| Formula | Space group | Case | measured | Theory | Remark | Surface formation energy [J/m^2] |
|---|---|---|---|---|---|---|
| ZrTiN2 | R-3m | (11-20) surface, 6.2 Å film | - | PET-OMAD-S (machine-learned potential) | - | 2.9 |
| monoclinic ordered Hf0.5Zr0.5Si(010) surface | P21/m, no. 11 | 5.7 Å thick film | - | WC | doubtful: it includes the strain energy of another functional's geometry | 2.1 |
| rhombohedral ordered Mg0.5Zn0.5O(11-20) surface | R3m, no. 160 | 9.8 Å thick film | - | PBE | - | 1.1 |
| tetragonal Hf4NbC5(110) surface | I4/mmm, no. 139 | 6.9 Å thick film | - | PBEsol | - | 1.9 |
| monoclinic Ga2S3(010) surface | - | 9.5 Å thick film | - | PET-OMAD-S (machine-learned potential) | - | 0.5 |
| NbW2Si6 | C2/m | (001) surface, 13.5 Å film | - | PBE | - | 2.5 |
| β-Ga2O3(100) surface | C2/m, no. 12 | 17.9 Å thick film | - | PBE | doubtful: it includes the strain energy of another functional's geometry | 0.4 |
| FePt2Ni | P4/mmm | (110) surface, 7.7 Å film | - | PBE | - | 2.1 |
| tetragonal LiAg(001) surface | I41/amd, no. 141 | 6.0 Å thick film | - | PET-MAD-S 1.6 (machine-learned potential) | - | 0.7 |
| hexagonal CoAg(11-20) surface | P-6m2, no. 187 | 6.7 Å thick film | - | PET-OMat-S (machine-learned potential) | - | 1.0 |
| tetragonal Fe2CoPd(110) surface | P4/mmm, no. 123 | 5.7 Å thick film | - | revPBE | doubtful: it includes the strain energy of another functional's geometry | 1.9 |
| GdPt3 | Pm-3m | (111) surface, 7.1 Å film | - | PBE | doubtful: it includes the strain energy of another functional's geometry | 1.4 |
| HfTiSi2 | P21/m | (010) surface, 5.5 Å film | - | PBEsol | - | 2.1 |
| cubic Ti(001) surface | Fm-3m, no. 225 | 12.3 Å thick film | Ti (phase not stated): mean surface energy 1.7 J/m² (high temperature, printed temperature unit doubtful) | PBEsol | doubtful: it includes the strain energy of another functional's geometry | 1.8 |
| hexagonal PtAu(11-20) surface | P-6m2, no. 187 | 8.3 Å thick film | - | WC | doubtful: it includes the strain energy of another functional's geometry | 1.8 |
| wurtzite MgO(11-20) surface | P63mc, no. 186 | 8.3 Å thick film | MgO (Fm-3m): mean surface energy 1.2 J/m² (approximate experimental value) | revPBE+D3(BJ) | doubtful: it includes the strain energy of another functional's geometry | 2.0 |